DFT results

According to PBEsol, Ag2CuIn4 in C2/m has a formation energy of -0.02 eV per atom. At the HSE12 level, a Ga atom occupying an Al lattice site (GaAl) (site 2 of 2) in MgAl4O7 in C2/c (1 in 16) shows a calculated width of the largest electronic gap close to E_F of 6.542 eV and a calculated gap between the highest occupied and lowest unoccupied levels of 6.542 eV. At the r2SCAN+rVV10 level, CoC4N6 in P42/mnm shows an absorption edge at α = 10 μm⁻¹ of 2.597 eV, a R(589 nm) of 11.37 %, a refractive index n (λ = 589 nm) of 2.017, an optical constant k at λ = 589 nm of 0.028, a refractive index n (λ = 193 nm) of 2.088 and an optical constant k at λ = 193 nm of 1.483. At the HSE06 level, an Au atom occupying a Pt lattice site (AuPt) (site 3 of 3) in Sr2CaPt4Ga3 in C222 (1 in 12) shows a substitution energy E_sub of 0.71 eV. According to r2SCAN+SOC, Ta8NiB6 in C2/m (far pair) has a density of states within about 0.4 eV of the Fermi energy of 0.399 states/eV per atom. According to r2SCAN, a WVO4(010) slab in Pbcn (5.5 Å film) (remark: not the ground state) has a mean distance to the closest neighbouring atom of 1.827 Å, a geometric slab thickness excluding atomic radii of 4.876 Å and a minimum interatomic distance of 1.778 Å. At the v2-sregTM level, a Ti atom occupying a Cr lattice site (TiCr) in Zr2Cr3Si in P63/mmc (1 in 18) shows a density of states within about 0.4 eV of the Fermi energy of 0.988 states/eV per atom. At the WC level, an Al atom occupying a Ge lattice site (AlGe) in Sc10Ge3Te3 in P31m (1 in 9) shows a density of states within about 0.4 eV of the Fermi energy of 0.830 states/eV per atom. According to HSE06, SrCa7 in Fm-3m has a density of states within about 0.4 eV of the Fermi energy of 0.925 states/eV per atom. At the PBEsol level, Li2HgBr4 in I-4 shows a Voigt–Reuss–Hill shear modulus of 5.07 GPa, an aggregate Young's modulus Y (VRH) of 13.38 GPa, a C11 of 16.08 GPa, a C12 of 11.83 GPa, a C13 of 10.13 GPa and a C33 of 15.83 GPa. At the PET-OMat-S (machine-learned potential) level, a Co atom occupying a Cr lattice site (CoCr) in tetragonal Cr2B (1 in 16) shows a substitution energy E_sub of 0.27 eV. According to PBEsol, a BaAs2P(001) slab in C2/m (4.5 Å film) has an ionization energy of 2.34 eV. At the LAK level, CrAl in P4/nmm shows a density of states within about 0.4 eV of the Fermi energy of 0.456 states/eV per atom. According to HISS, a HfNiSi3(100) slab in Cmmm (7.7 Å film) has an electron work function of 4.60 eV. According to r2SCAN, Ta4Co7Ag in R-3m has a unit cell dimension a of 4.765 Å and a unit-cell parameter c of 24.62 Å. At the optPBE-vdW level, a Bi atom occupying a Ge lattice site (BiGe) in ZnGeAs2 in P-4m2 (1 in 8) shows a density of states within about 0.4 eV of the Fermi energy of 0.134 states/eV per atom. At the r2SCAN+SOC level, a Zr atom occupying a Ta lattice site (ZrTa) in Ta2Au in Fmmm (8.33% Zr) shows a density of states within about 0.4 eV of the Fermi energy of 0.680 states/eV per atom. According to MACE-MPA-0 (machine-learned potential), In substituting for Tl in BaTl2S2 in R-3m (1 in 14) (remark: doubtful: it includes the strain energy of another functional's geometry) has a substitution energy E_sub of 0.25 eV. At the rVV10 level, a neutral vacancy on the F sublattice (VF) (site 3 of 3) in PdF5 in C2/c (36-atom cell) shows a density of states within about 0.4 eV of the Fermi energy of 0.914 states/eV per atom. According to r2SCAN, ordered ScTe0.5Se0.5 in P-6m2 has a unit cell dimension a of 3.956 Å, a unit-cell parameter c of 6.817 Å, a density of 5.330 g/cc, a mean distance to the closest neighbouring atom of 2.816 Å and a minimum interatomic distance of 2.781 Å. At the optPBE-vdW level, a Hf5C4N(010) slab in Immm (6.9 Å film) (remark: doubtful) shows an electron work function of 3.54 eV. At the PBEsol level, a Ru3Rh(100) slab in Imm2 (4.0 Å film) shows a density of states within about 0.2 eV of the Fermi energy of 1.831 states/eV per atom. According to PET-OMAD-S (machine-learned potential), a Mg3ZrAu2(110) slab in Pmc21 (12.1 Å film) has a specific surface energy of 1.36 J m-2. At the r2SCAN level, a neutral vacancy on the N sublattice (VN) (next to 3 Ta and 3 W) in TaW2CN2 in P3m1 (24-atom cell) shows an average nearest-neighbor outward relaxation at the defect site of -0.011 Å and a largest host-atom relaxation distance of 0.053 Å.